Calculated properties

We ran rev-vdW-DF2//r2SCAN+rVV10 on trimethoxy(propyl)silane adsorbed on amorphous SiO2 with 4.1 OH per nm² (1.45 nm² cell) (remark: not checked against measurements; one patch of a glass that a learned potential made; the slab has a lower form) and found that its adsorption energy for molecular (undissociated) adsorption, negative if favorable is -1.36 eV.

When tricarbonyl(trimethylenemethane)ruthenium adsorbed on a full inhibitor layer of 1,2,4-triazole (bound by triazole + NH2* → C2H2N3* + NH3; 3.4 per nm²), less one molecule per cell, on amorphous Si3N4 with 4.3×10¹⁴ cm⁻² NH2 and 4.3×10¹⁴ cm⁻² NH (surface cell area 1.16 nm²) is calculated with r2SCAN+rVV10 (remark: not checked against measurements; one patch of a glass that a learned potential made; the slab has a lower form), the adsorption energy for molecular (undissociated) adsorption, negative if favorable is -0.81 eV.

When bis(ethylbenzene)molybdenum adsorbed on a full inhibitor layer of ethanol (bound by EtOH → C2H5O* + ½ H2; 6.7 per nm²), less one molecule per cell, on pristine TiN(100) (surface cell area 1.78 nm²) is calculated with optB88-vdW//r2SCAN+rVV10 (remark: not checked against measurements), the adsorption energy for molecular (undissociated) adsorption, negative if favorable is -1.08 eV.

We ran HSE06-D3(BJ)//r2SCAN+rVV10 on H2 adsorbed on a full inhibitor layer of aniline (bound by aniline + OH* → C6H6N* + H2O; 4.2 per nm²) on amorphous HfO2 with 6.7 OH per nm² (1.19 nm² cell) (remark: r2SCAN+rVV10 missed its lab check on layers' densities and losses; one patch of a glass that a learned potential made) and found that its adsorption energy for molecular (undissociated) adsorption, negative if favorable is -0.08 eV.

When trimethylaluminium adsorbed on amorphous Al2O3 film surface with an areal OH density of 7.2/nm² (surface cell area 1.11 nm²) is calculated with rev-vdW-DF2//r2SCAN+rVV10 (remark: not checked against measurements; includes a surface proton's move; one patch of a glass that a learned potential made; the slab has a lower form), the adsorption energy for molecular (undissociated) adsorption, negative if favorable is -1.61 eV.

We ran r2SCAN+rVV10 on HfCl4 adsorbed on a full inhibitor layer of pyrrole (bound by pyrrole → C4H4N* + ½ H2; 4.7 per nm²) on clean W(110) surface (surface cell area 1.48 nm²) (remark: not checked against measurements) and found that its adsorption energy for molecular (undissociated) adsorption, negative if favorable is -0.65 eV.

When bis(ethylcyclopentadienyl)ruthenium adsorbed on a full inhibitor layer of (dimethylamino)trimethylsilane (bound by SiMe3(NMe2) → SiC5H14N* + ½ H2; 1.9 per nm²), less one molecule per cell, on clean Ru(0001) surface (surface cell area 1.57 nm²) is calculated with r2SCAN+rVV10 (remark: not checked against measurements), the adsorption energy for molecular (undissociated) adsorption, negative if favorable is -0.91 eV.

We ran optB88-vdW//r2SCAN+rVV10 on tetrakis(ethylmethylamido)hafnium adsorbed on a full inhibitor layer of acetic acid (bound by AcOH → C2H3O2* + ½ H2; 6.7 per nm²), less one molecule per cell, on clean Cu(111) surface (surface cell area 1.48 nm²) (remark: not checked against measurements) and found that its adsorption energy for molecular (undissociated) adsorption, negative if favorable is -0.98 eV.